Calculations on LiBaSr3Bi3O12 in R-3m, #166 with PBEsol (remark: doubtful: the cell and its end members may not have kept one structure) yield an enthalpy of mixing ΔH_mix from the Im-3m end members LiBa4Bi3O12 and LiSr4Bi3O12 of 0.323 meV/atom.